wurtzite-type AlN with calcium substituted on 16.7% and zirconium on 16.7% of the cation sites, stress-free, one quasi-random Al32Ca8Zr8N48 cell, uniform polarization reversal through the layered hexagonal structure / r2SCAN+rVV10 / mean travel of the anions relative to the cations 1.116 Å / effective charge of an anion over its travel -3.03 e
polar orthorhombic (Pca21) Hf₀.₅Zr₀.₅O₂ with Ge on 6.25% of the cation sites, (111) film at +2% biaxial strain, one quasi-random Hf15Zr15Ge2O64 cell, uniform polarization reversal with the polar and spacer layers swapping roles / r2SCAN+rVV10 / mean travel of the anions relative to the cations 0.411 Å / effective charge of an anion over its travel -1.91 e
aluminum-doped HfO₂ in the polar Pca2_1 phase, Al on 6.25% of cation sites with compensating V_O on 1.56% of O sites, (111) film at 0% biaxial strain, one quasi-random Hf30Al2O63 cell, uniform polarization reversal through the tetragonal structure / r2SCAN+rVV10 (remark: the tetragonal structure is distorted) / mean travel of the anions relative to the cations 0.475 Å / effective charge of an anion over its travel -1.94 e
HfO₂ in the polar orthorhombic Pca2_1 phase, (001) film at +1% biaxial strain, uniform polarization reversal through the tetragonal structure / r2SCAN+rVV10 / mean travel of the anions relative to the cations 0.554 Å / effective charge of an anion over its travel -1.91 e
lanthanum-doped Hf₀.₅Zr₀.₅O₂ in the polar Pca2_1 phase, La on 6.25% of cation sites with compensating V_O on 1.56% of O sites, (001) film at +1% biaxial strain, one quasi-random Hf15Zr15La2O63 cell, uniform polarization reversal with oxygen crossing the cation planes, through Pbcm / r2SCAN+rVV10 / mean travel of the anions relative to the cations 0.712 Å / effective charge of an anion over its travel -2.06 e
polar orthorhombic ZrO₂ (S.G. 29, Pca21), 4.69% O site vacancies, uncompensated, stress-free, Zr32O61 cell, uniform polarization reversal with oxygen crossing the cation planes, through Pbcm / r2SCAN+rVV10 / mean travel of the anions relative to the cations 0.691 Å / effective charge of an anion over its travel -2.02 e
Ca- and Mo-codoped o-HfO₂ (Pca2₁), Ca at 6.25% and Mo at 6.25% of the cation sublattice, stress-free, one quasi-random Hf28Ca2Mo2O64 cell, uniform polarization reversal through the tetragonal structure / r2SCAN+rVV10 / mean travel of the anions relative to the cations 0.563 Å / effective charge of an anion over its travel -1.97 e
polar orthorhombic (Pca21) HfO2 with Ga on 12.5% of the cation sites and Ta on 12.5% of the cation sites, stress-free, one quasi-random Hf24Ga4Ta4O64 cell, uniform polarization reversal through the tetragonal structure / r2SCAN+rVV10 (remark: the tetragonal structure is distorted) / mean travel of the anions relative to the cations 0.463 Å / effective charge of an anion over its travel -1.94 e
orthorhombic Pca2_1 Hf₀.₅Zr₀.₅O₂ with Al and Ge on 12.5% and 6.25% of the cation sites and compensating V_O on 3.12% of the O sites, stress-free, one quasi-random Hf13Zr13Al4Ge2O62 cell, uniform polarization reversal with the polar and spacer layers swapping roles / r2SCAN+rVV10 (remark: the polar phase is strongly distorted) / mean travel of the anions relative to the cations 0.387 Å / effective charge of an anion over its travel -1.93 e
barium-doped HfO₂ in the polar Pca2_1 phase, Ba on 3.12% of cation sites with compensating V_O on 1.56% of O sites, (001) film at +3% biaxial strain, one quasi-random Hf31BaO63 cell, uniform polarization reversal with oxygen crossing the cation planes, through Pbcm / r2SCAN+rVV10 / mean travel of the anions relative to the cations 0.756 Å / effective charge of an anion over its travel -2.12 e
orthorhombic Pca2_1 Hf₀.₅Zr₀.₅O₂ with La and Ga on 3.12% and 3.12% of the cation sites and compensating V_O on 1.56% of the O sites, stress-free, one quasi-random Hf15Zr15LaGaO63 cell, uniform polarization reversal with the polar and spacer layers swapping roles / r2SCAN+rVV10 / mean travel of the anions relative to the cations 0.520 Å / effective charge of an anion over its travel -1.96 e
polar orthorhombic Hf₀.₅Zr₀.₅O₂ (S.G. 29, Pca21), 1.56% O site vacancies, uncompensated, stress-free, one quasi-random Hf16Zr16O63 cell, uniform polarization reversal with the polar and spacer layers swapping roles / r2SCAN+rVV10 / mean travel of the anions relative to the cations 0.579 Å / effective charge of an anion over its travel -1.99 e
polar orthorhombic (Pca21) Hf₀.₅Zr₀.₅O₂ with Ti on 6.25% of the cation sites, (111) film at -3% biaxial strain, one quasi-random Hf15Zr15Ti2O64 cell, uniform polarization reversal with oxygen crossing the cation planes, through Pbcm / r2SCAN+rVV10 / mean travel of the anions relative to the cations 0.640 Å / effective charge of an anion over its travel -2.02 e
ytterbium-doped HfO₂ in the polar Pca2_1 phase, Yb on 12.5% of cation sites with compensating V_O on 3.12% of O sites, stress-free, one quasi-random Hf28Yb4O62 cell, uniform polarization reversal with oxygen crossing the cation planes, through Pbcm / r2SCAN+rVV10 / mean travel of the anions relative to the cations 0.753 Å / effective charge of an anion over its travel -2.02 e
Zr-doped wurtzite Al₀.₇₅Sc₀.₂₅N with Zr on 6.25% of cation sites and charge-compensating vacancies on 2.08% of cation sites, stress-free, one quasi-random Al32Sc12Zr3N48 cell, uniform polarization reversal through the layered hexagonal structure / r2SCAN+rVV10 / mean travel of the anions relative to the cations 0.960 Å / effective charge of an anion over its travel -3.02 e
wurtzite GaN doped with 33.3% In on the cation sites, (0001) film at -2% biaxial strain, one quasi-random Ga32In16N48 cell, uniform polarization reversal through the layered hexagonal structure / r2SCAN+rVV10 / mean travel of the anions relative to the cations 1.393 Å / effective charge of an anion over its travel -2.91 e
scandium-doped ZrO₂ in the polar Pca2_1 phase, Sc on 18.8% of cation sites with compensating V_O on 4.69% of O sites, stress-free, one quasi-random Zr26Sc6O61 cell, uniform polarization reversal with oxygen crossing the cation planes, through Pbcm / r2SCAN+rVV10 (remark: a more distorted form of the stress-free polar phase is lower) / mean travel of the anions relative to the cations 0.758 Å / effective charge of an anion over its travel -1.99 e
wurtzite GaN doped with 16.7% Nd on the cation sites, stress-free, one quasi-random Ga40Nd8N48 cell, uniform polarization reversal through the layered hexagonal structure / r2SCAN+rVV10 / mean travel of the anions relative to the cations 1.263 Å / effective charge of an anion over its travel -2.98 e
polar orthorhombic (Pca21) ZrO2 with Ba on 3.12% of the cation sites and compensating vacancies on 1.56% of the O sites, (111) film at +2% biaxial strain, one quasi-random Zr31BaO63 cell, uniform polarization reversal with the polar and spacer layers swapping roles / r2SCAN+rVV10 / mean travel of the anions relative to the cations 0.498 Å / effective charge of an anion over its travel -1.96 e
polar orthorhombic (Pca21) HfO2 with Gd on 6.25% of the cation sites, Ce on 3.12% of the cation sites and compensating vacancies on 1.56% of the O sites, stress-free, one quasi-random Hf29Gd2CeO63 cell, uniform polarization reversal through the tetragonal structure / r2SCAN+rVV10 / mean travel of the anions relative to the cations 0.519 Å / effective charge of an anion over its travel -1.95 e
Gd- and Nb-codoped o-ZrO₂ (Pca2₁), Gd at 12.5% and Nb at 12.5% of the cation sublattice, stress-free, one quasi-random Zr24Gd4Nb4O64 cell, uniform polarization reversal through the tetragonal structure / r2SCAN+rVV10 / mean travel of the anions relative to the cations 0.561 Å / effective charge of an anion over its travel -1.99 e
polar orthorhombic (Pca2_1) HfO₂, Si on 6.25% of cation sites, uncompensated O vacancies on 3.12% of O sites, stress-free, one quasi-random Hf30Si2O62 cell, uniform polarization reversal through the tetragonal structure / r2SCAN+rVV10 (remark: the tetragonal structure is distorted) / mean travel of the anions relative to the cations 0.508 Å / effective charge of an anion over its travel -1.91 e
polar orthorhombic (Pca21) ZrO2 with Ce on 18.8% of the cation sites, stress-free, one quasi-random Zr26Ce6O64 cell, uniform polarization reversal through the tetragonal structure / r2SCAN+rVV10 / mean travel of the anions relative to the cations 0.478 Å / effective charge of an anion over its travel -1.96 e
polar orthorhombic (Pca21) ZrO2 with Y on 6.25% of the cation sites and Ta on 6.25% of the cation sites, stress-free, one quasi-random Zr28Y2Ta2O64 cell, uniform polarization reversal through the tetragonal structure / r2SCAN+rVV10 / mean travel of the anions relative to the cations 0.569 Å / effective charge of an anion over its travel -1.97 e